{"formula": "β-Si3N4", "sg": "P63/m, #176", "case": "interstitial Au, charge state 0, total spin S = 1/2, approx. point group C3h", "xc": "HSE06", "net spin on all the Au atoms [electrons]": 0.45, "net spin on all the N atoms [electrons]": 0.49, "net spin on all the Si atoms [electrons]": 0.07}
{"formula": "Si", "case": "complex formed by a substitutional B atom and a substitutional Au atom, defect charge +1, electron spin 1/2, point symmetry close to C_3v", "xc": "DD-PBE0 on HSE06 geometries", "remark": "sensitive to the k-mesh", "net spin on all the Au atoms [electrons]": 0.12, "net spin on all the B atoms [electrons]": 0.24, "net spin on all the Si atoms [electrons]": 0.64}
{"formula": "ZnO", "case": "Zn-site Au, +2 charge state, S = 1/2, symmetry close to Cs", "xc": "DD-PBE0 on HSE06 geometries", "net spin on all the Au atoms [electrons]": 0.21, "net spin on all the O atoms [electrons]": 0.76, "net spin on all the Zn atoms [electrons]": 0.03}